Formula; Space group; System; Method; Cell volume per atom [Å³/atom]
Ba2ZrTiO6; Fm-3m; -0.5% uniaxial strain along [001]; PET-MAD-S 1.6 (machine-learned potential); 14
CdSrNF; R3m; -; DFT (PBEsol); 17